formula  symmetry  expt.  theory  result
Na2Fe(SO4)2  C2  -  r2SCAN  net magnetic moment 0.00 μB/atom
TiFeAs  I4/mmm  -  r2SCAN  volume 14.4 Å³/atom
CrS  No. 15  ordered moment 3.4 μB (monoclinic, for Cr, neutron diffraction)  r2SCAN  largest atomic moment 3.31 μB; magnetisation 0.00 T; lead of parallel spins over the best other order -103.8 meV per magnetic atom
RbYbPt3  P-3m1  -  r2SCAN  formation energy -0.68 eV/atom